DFT results

* cubic SrTiO3 (Pm-3m) with Mo on 12.5% of the Ti sites (2.1×10²¹ cm⁻³), periodic array of neutral dopants, at the undoped r2SCAN lattice, no spin-orbit coupling: TASK on r2SCAN geometries (remark: not checked against measurements; its carriers are neither clearly free nor bound) ΔE_V on doping (host-core aligned) -0.117 eV, retained spectral weight at the valence band maximum (VBM) 100 %, molybdenum character of the valence band edge 0.0 %, VBM spin splitting (minority − majority) -0.008 eV
* Si-O bond breaking by HF2⁻(aq) in SiO2 modeled as a Si(OSiH3)F2-OSiH3 cluster, 4 further explicit waters, etchant at 1 mol/L, associative path: ωB97M-V/SMD//B3LYP-D4 (remark: this method missed its lab check) relative free energy of the product complex (PC) at 25 °C, with the sum of the isolated reactants set to zero -8.4 kJ mol⁻¹
* In_5 cluster on the clean TiC(100) surface, unreacted with the surface: RPBE (remark: the same calculation in r2SCAN+rVV10 missed its lab check; a larger cell may hold a lower, longer shape) heaped or upright minus flat-lying energy difference 0.32 eV
* O3 adsorbed at the bare (001) facet of anatase-phase TiO2, coverage 0.78 per nm², reacted: split into O2 (on O and Ti) and O (on O and Ti), 1 O-O bond opened: RPBE-D3//r2SCAN+rVV10 (remark: the real surface's reconstruction is left out; the surface is metastable, as it has a lower form; other products may be lower) adsorption energy of the reacted state relative to the gas-phase molecule (negative if exothermic) -1.18 eV
* the reaction Ir(CH2CHCH2)(CO)3* → Ir(CH2CHCH2)(CO)2* + CO* on Ir(211) precovered with 7.7 NH per nm², 1.82 nm² cell: rev-vdW-DF2 (remark: this method missed its lab check on clean surfaces' barriers) saddle-point energy with respect to the gaseous reactant -3.07 eV
* N diffusion along the Σ5 (210)[001] symmetric tilt grain boundary in fcc Cu: RPBE (remark: the same calculation in r2SCAN missed its lab check) Arrhenius activation energy for diffusion along [001], including any point-defect formation term 0.39 eV, Arrhenius activation energy for diffusion along [1-20], including any point-defect formation term 0.63 eV, activation energy in the easiest direction minus the bulk value -0.47 eV, E_a,gb(min) − E_a,bulk + ΔE_seg -1.08 eV
* amorphous InGaZnO4 (cooled at 270 K/ps), Zn atom (neighbours O at 1.93, 2.01 and 2.02 Å; H at 1.65 Å; nearest metal Zn at 2.98 Å; 1.65 Å from the defect) at an O vacancy with one H 4.0 Å away (charge +1; as H on metal; the missing O was bonded to 1 In and 2 Zn; the metals nearest to the vacant site are Zn at 1.8 Å, In at 2.2 Å, Zn at 2.3 Å, In at 2.8 Å and Ga at 3.1 Å): r2SCAN (remark: such values missed their lab check; a learned potential made the glass; includes a lasting rearrangement of the glass) zinc-67 quadrupolar coupling C_Q -13.6 MHz, quadrupolar asymmetry parameter η_Q 0.67
* a-InGaO (In:Ga = 1:1), Ga atom (bonded to 5 O at 1.86 to 2.12 Å), defect-free, quenched sample 5: LAK on r2SCAN geometries (remark: such values missed their lab check; a learned potential made the glass) ⁷¹Ga quadrupolar coupling constant C_Q -17.0 MHz
* zero-bias MIM junction of FE HfO2(001) (Pca2_1) with Mo(110) on both sides, 8 cation planes thick, bcc Mo strained to fit the film, abrupt single-domain model, polarization counted from cubic fluorite, with 1/2 O added and 1/2 H added for each outermost cation at its top interface, polarized away from the top interface: RPBE on r2SCAN+rVV10 geometries (remark: not checked against measurements) Δ(E_CBM − E_F) at the top interface relative to the stoichiometric termination 0.00 eV
* Si(001)-2×1 with adsorbed H on all spectator sites, band of the antisymmetric deformation of SiH3 bonded to Ge (2 modes per cell) at the reacting site after the step SiH4(g) → SiH3* + H* (at the two atoms of one dimer (bare Ge and bare Ge)), 2.4 nm² cell: r2SCAN+rVV10 (remark: not checked against measurements; the product may have lower forms) out-of-plane IR intensity per cell 2.0 km/mol
* interstitially incorporated H close to where an amorphous SiO2 film meets a single layer of MoS2, 0.4 Å into the monolayer MoS2 from interface 1, bonded to 1 O at charge +1, bonded to 1 S at charge -1: HSE06+D3(BJ) (remark: one site in one model; its depth differs with its charge; this method missed its lab check; includes rebonding) vertical 0 → +1 transition level above the valence band maximum of monolayer MoS2 0.49 eV, reorganisation energy released in charge state +1 after vertical charge transition from 0 1.06 eV, ΔQ between the relaxed geometries of charge states +1 and 0 5.1 amu^½ Å
* baddeleyite-type hafnium oxide, (Zr_Hf–F_i) defect complex, charge -1: r2SCAN (remark: such values missed their lab check, which had only other elements) initial-state Hf 4f core-level binding energy shift relative to the pristine crystal for an atom 2.8 Å from the defect center -0.02 eV, initial-state Hf 4f core-level binding energy shift relative to the pristine crystal for an atom 3.2 Å from the defect center -0.13 eV, initial-state Hf 4f core-level binding energy shift relative to the pristine crystal for an atom 3.6 Å from the defect center -0.27 eV, initial-state Hf 4f core-level binding energy shift relative to the pristine crystal for an atom 5.4 Å from the defect center -0.28 eV
* the gas-phase protolysis GaClF2 + HCl → GaCl2F + HF: ωB97M-V//ωB97X-D3(BJ) 298 K reaction enthalpy -30.2 kJ mol⁻¹, ΔG_rxn (100 °C, 1 bar) -29.1 kJ mol⁻¹, ΔG_rxn (200 °C, 1 bar) -28.9 kJ mol⁻¹, ΔG_rxn (300 °C, 1 bar) -28.6 kJ mol⁻¹, ΔG_rxn (400 °C, 1 bar) -28.3 kJ mol⁻¹
* surface reaction Ti(CH3)Cl* → TiCl* + CH3* on C54 TiSi2(131) (Si/Ti termination, a < b < c setting): r2SCAN+rVV10//rev-vdW-DF2 (remark: this method puts whole depositions too far uphill) reaction energy E_rxn, non-interacting separate adsorbates 0.85 eV
* C (space group Fd-3m), V migration by the interstitial mechanism, path: the lowest for long-range travel, charge +1: HSE06 (remark: the same calculation in r2SCAN missed its lab check) ΔV_m (> 0 if the migration barrier rises under compression) 0.6 Å3, strain derivative of the migration barrier for biaxial strain in the (001) plane (tensile positive) -31 meV/%, (∂E_m/∂ε)_min over orientations, uniaxial stress along [110], tension positive -249 meV/%, upper limit over orientations of the slope of hopping barrier versus tensile strain, uniaxial loading along [110] 218 meV/%
* RuAl (space group Pm-3m), Os on Ru's site: RPBE on r2SCAN geometries (remark: not checked against measurements) heat of solution of osmium (references: bulk Os and bulk Ru) 0.55 eV
* the gas-phase dissociative electron attachment e⁻ + Ti(tBu)(OMe)3 → Ti(tBu)(OMe)2 + OCH3⁻: PBE0-D3(BJ)//ωB97X-D3(BJ) (remark: not checked against measurements) E_th (thermochemical, 0 K) 2.91 eV
* amorphous Ga-Zn oxide (Ga:Zn = 2:1), Ga atom (bonded to 4 O; 3.29 Å from the defect) at an O vacancy holding two H (charge +2; as one H on metal and a hydroxyl; the missing O was bonded to 2 Ga and 1 Zn; nearest metals Ga at 1.7 Å, Zn at 2.0 Å, Ga at 2.5 Å, Zn at 2.9 Å and Ga at 3.1 Å): LAK on r2SCAN geometries (remark: such values missed their lab check; a learned potential made the glass; includes a lasting rearrangement of the glass) ⁷¹Ga quadrupolar coupling constant C_Q -16.1 MHz
* osmium (space group P63/mmc, hexagonal), isolated 0.65 nm thick (0001) slab, 3 atomic layers, with 7.7 Cl atoms/nm² adsorbed in an ordered layer on the top face, 300 K, current along [11-20]: RPBE on rescaled r2SCAN geometries (remark: not checked against measurements; the adsorbed atoms are so close that they probably repel and overlap) ballistic conductance per unit width for a Fermi level shift of -0.2 eV 9.45 G₀/nm, ballistic conductance per unit width for a Fermi level shift of -0.1 eV 9.13 G₀/nm, ballistic conductance per unit width for a Fermi level shift of +0.1 eV 9.36 G₀/nm, ballistic conductance per unit width for a Fermi level shift of +0.2 eV 9.58 G₀/nm
* gaseous NbCl5(py)⁻, doublet, anion of: pentachloro(pyridine)niobium: ωB97X-D3(BJ) zero-point energy 2.661 eV
* rhombohedral perovskite lanthanum aluminate, Au_La defect: r2SCAN (remark: the spin is unsure) number of unpaired spins in charge state -2 0.0, number of unpaired spins in charge state -3 1, number of unpaired spins in charge state -4 0.0, m_loc(Au), q = -3, PAW-sphere projection 0.41 μ_B
* substrate-free 1L 2H-WS2 containing an intralayer Mo interstitial: r2SCAN+rVV10 (remark: the same atoms are lower as another defect; not checked against measurements) formation energy of the neutral defect relative to bulk bcc Mo 5.22 eV
* product complex of the gas-phase ligand exchange Co(Me-amd)2 + AlH3 → CoH(Me-amd) + AlH2(Me-amd), quartet; Me-amd: N,N'-dimethylacetamidinate: ωB97X-D3(BJ) N–Al Mayer BO (additional inter-reactant bond) 0.78, sum of Hirshfeld atomic charges Σq over the fragment from reactant 1 0.11 e, sum of atomic spin populations over the first reactant 2.83
* wurtzite GaN alloyed with Sr and Si at 25% and 25% of the cation sites, respectively, stress-free, one quasi-random Ga24Sr12Si12N48 cell, single domain: PBEsol (remark: the same calculation in r2SCAN+rVV10 missed its lab check) d31 -2.0 pm/V, d15 -3.6 pm/V